First-principles data

Within DFT (PBE), cubic RuRhAl2 in Fm-3m is found to have a volume per atom of 13.5 Å³ per atom.
Within DFT (PBEsol), wurtzite boron nitride is found to have a computed E_gap of 4.98 eV. In experiments on BN (h-BN, P63/mmc), the band gap is 5.97 eV (approximate).
A two-dimensional crystal of ordered Mg0.5Cd0.5Cl2 was studied in hybrid DFT (HSE06), where its computed E_g (direct) equals 5.409 eV.
trigonal Pb2SnS3 in P-3m1 was studied in SevenNet-0 (machine-learned potential), where its bulk modulus B_0 equals 50 GPa.
Within DFT (PBEsol), orthorhombic W2MoSi6 in C222 is found to have a bulk modulus B_0 of 230 GPa.
rhombohedral Li2ZrTeO6 in R3 (biaxially strained by +1.6% in the (0001) plane, cell otherwise fixed) was studied in r²SCAN+D3(BJ)-ATM+SOC, where its hole effective mass m_h* harmonically averaged over directions equals 2.616 m_0, its strain energy equals 4.973 meV per atom and its average in-plane stress (tensile positive) equals 4.513 GPa.
Within DFT (PBE), FePtPd2 in F-43m is found to have a computed E_gap of 0.00 eV.
Within DFT (LDA), PbO in Pmn21 (remark: doubtful) is found to have a lowest q = 0 optical phonon frequency ν_opt (minus sign if imaginary) of 52.91 cm^-1.